DFT results

Crystal, Symmetry, Case, Functional, Remark, Surface energy [J/m2]
Zr2AgAl2, P4/mbm, "(100) surface, 6.6 Å film", SevenNet-l3i5 (machine-learned potential), -, 1.3
PtVB, #63, "(100)-oriented surface, 9.3 Å thick film", HSEsol, doubtful: it includes the strain energy of another functional's geometry, 3.2
ordered Rb0.5K0.5BiO2, #5, "(100)-oriented surface, 13.1 Å thick film", HSE06 hybrid DFT, -, 0.4
Ag2KPSe4, #121, "(100)-oriented surface, 13.7 Å thick film", DFT (PBEsol), -, 0.2
CoMo2B2, #71, "(100)-oriented surface, 7.9 Å thick film", r²SCAN+rVV10, "doubtful: the cells may differ in a second way, such as a distortion that only some of them made, so their differences needn't come from the stated change", 4.3
Cu3InO2, #64, "(110)-oriented surface, 4.6 Å thick film", HSEsol, doubtful: it includes the strain energy of another functional's geometry, 0.4
NiPdCo6, #156, "(11-20)-oriented surface, 3.8 Å thick film", HSE06 hybrid DFT, doubtful: it includes the strain energy of another functional's geometry, 1.5
In2CaSr2As4, #12, "(110)-oriented surface, 8.1 Å thick film", WC, doubtful: it includes the strain energy of another functional's geometry, 0.7
Ti3Ru2, P4/mmm, "(101) surface, 11.9 Å film", r²SCAN+rVV10, -, 3.1
ordered Y2AgIn0.5Ga0.5, #166, "(11-20)-oriented surface, 5.1 Å thick film", r²SCAN+D3(BJ)-ATM, -, 1.2
IrHf2, #139, "(100)-oriented surface, 6.5 Å thick film", DFT (PBEsol), -, 2.6
FePd2Ni5, I4/mmm, "(100) surface, 5.5 Å film", DFT (PBEsol), -, 2.3
CuAu, #221, "(110)-oriented surface, 4.3 Å thick film", rev-vdW-DF2, doubtful: it includes the strain energy of another functional's geometry, 1.3
MgY2Ga2, P4/mbm, "(100) surface, 14.6 Å film", r2SCAN meta-GGA, -, 1.4
Hf4AuC2P, P-6m2, "(11-20) surface, 8.3 Å film", optPBE-vdW, doubtful: it includes the strain energy of another functional's geometry, 2.2
GaMnMoC, #164, "(11-20)-oriented surface, 7.4 Å thick film", r²SCAN+rVV10, doubtful: it includes the strain energy of another functional's geometry, 2.4